crystal  space group  theory  result  experiment
orthorhombic Sc2Cu4S5  Cmc21  DFT-r2SCAN  density ρ 4.48 g/cm3; cohesive energy per atom 4.62 eV per atom  -
monoclinic RhNaK2F6  Cc  DFT-r2SCAN  density ρ 3.39 g/cm3; energy above the convex hull of competing phases 76 meV atom⁻¹; cohesive energy per atom 3.92 eV per atom  RhNaK2F6 (elpasolite, Fm-3m): density = 3.57 g/cm³ (powder)
orthorhombic RbCsTe  Pnma  DFT-r2SCAN  density ρ 3.78 g/cm3; energy above the convex hull of competing phases 33 meV atom⁻¹; cohesive energy per atom 2.42 eV per atom  -
tetragonal Cu2DySi2  I4/mmm  DFT-r2SCAN  density ρ 7.42 g/cm3; energy above the convex hull of competing phases -121 meV atom⁻¹; density of states at the Fermi energy 0.22 per eV per atom  -
trigonal TiMnSe2  P-3m1  DFT-r2SCAN  density ρ 5.57 g/cm3; energy above the convex hull of competing phases 39 meV atom⁻¹; cohesive energy per atom 4.31 eV per atom  -
orthorhombic NiHfSi  Pnma  DFT-r2SCAN  density ρ 10.18 g/cm3; energy above the convex hull of competing phases -44 meV atom⁻¹; cohesive energy per atom 6.14 eV per atom; density of states at the Fermi energy 0.122 per eV per atom  -
monoclinic NaPS3  P21  DFT-r2SCAN  density ρ 2.08 g/cm3; energy above the convex hull of competing phases 9 meV atom⁻¹; cohesive energy per atom 3.35 eV per atom  -
monoclinic MnLa2AgO6  P21/c  DFT-PBE  density ρ 6.72 g/cm3; energy above the convex hull of competing phases 83 meV atom⁻¹; cohesive energy per atom 5.62 eV per atom  -
tetragonal Bi2LaBa3  P4/mmm  DFT-PBE  density ρ 6.26 g/cm3; energy above the convex hull of competing phases 39 meV atom⁻¹; cohesive energy per atom 3.27 eV per atom; density of states at the Fermi energy 0.91 per eV per atom  -
trigonal Cu2B3S4  P-3m1  DFT-PBE  density ρ 3.51 g/cm3; energy above the convex hull of competing phases 135 meV atom⁻¹; cohesive energy per atom 4.41 eV per atom  -
orthorhombic AuRbTe  Pmma  r2SCAN+rVV10  density ρ 6.41 g/cm3; energy above the convex hull of competing phases -52 meV atom⁻¹; cohesive energy per atom 3.12 eV per atom  -
η-Ti3N2  R-3m  DFT-r2SCAN  density ρ 5.11 g/cm3; cohesive energy per atom 6.39 eV per atom; density of states at the Fermi energy 0.35 per eV per atom  -
trigonal FeK2O4  P-3m1  r2SCAN+U  density ρ 2.75 g/cm3; energy above the convex hull of competing phases 105 meV atom⁻¹  FeK2O4 (Pnma): density = 2.829 g/cm³
tetragonal NiCoMnAs  P4/nmm  DFT-r2SCAN  density ρ 8.43 g/cm3; energy above the convex hull of competing phases 130 meV atom⁻¹; cohesive energy per atom 4.05 eV per atom; density of states at the Fermi energy 0.33 per eV per atom  -
trigonal SbSe  P-3m1  r2SCAN+rVV10  density ρ 5.94 g/cm3; energy above the convex hull of competing phases 22 meV atom⁻¹; cohesive energy per atom 2.97 eV per atom; density of states at the Fermi energy 0.03 per eV per atom  -
tetragonal PaLuF8  P-42m  r2SCAN+U  density ρ 7.28 g/cm3  -
GdPd2Ge2  I4/mmm  DFT-PBE  density ρ 9.08 g/cm3; energy above the convex hull of competing phases -26 meV atom⁻¹; cohesive energy per atom 4.52 eV per atom; density of states at the Fermi energy 0.61 per eV per atom  -
tetragonal TaRu3Mg2O12  I41md  DFT-r2SCAN  density ρ 6.15 g/cm3; energy above the convex hull of competing phases 60 meV atom⁻¹; cohesive energy per atom 5.45 eV per atom  -
monoclinic Al3Ni4Li3O10  Pm  r2SCAN+U  density ρ 4.77 g/cm3; energy above the convex hull of competing phases 48 meV atom⁻¹  -
monoclinic K2Rb2CsBr5  C2/m  DFT-r2SCAN  density ρ 2.85 g/cm3; energy above the convex hull of competing phases 50 meV atom⁻¹; cohesive energy per atom 3.00 eV per atom  -
Mn4Ni4PtSn  R-3m  DFT-r2SCAN  density ρ 9.44 g/cm3; energy above the convex hull of competing phases 39 meV atom⁻¹; cohesive energy per atom 4.38 eV per atom; density of states at the Fermi energy 0.41 per eV per atom  -
triclinic SiC2F5  P1  r2SCAN+rVV10  density ρ 2.27 g/cm3; energy above the convex hull of competing phases 55 meV atom⁻¹; cohesive energy per atom 5.47 eV per atom  -
monoclinic MnTlKCl6  Pc  r2SCAN+rVV10  density ρ 3.61 g/cm3; energy above the convex hull of competing phases 88 meV atom⁻¹; cohesive energy per atom 3.08 eV per atom  -
rutile FeF2  -  r2SCAN+U  density ρ 4.24 g/cm3  density = 4.28 g/cm³ (rutile)